DFT-PBEsol predicts that orthorhombic Ag2O3 [#43] (ε_[001] = -1.5%, uniaxial) has a longest distance from Ag to its first shell of neighbours of 2.037 Å and a mean transverse strain of 0.438 %.

DFT-PBEsol gives orthorhombic MoNbAg2Al4 [#25] a longest distance from Ag to its first shell of neighbours of 2.919 Å.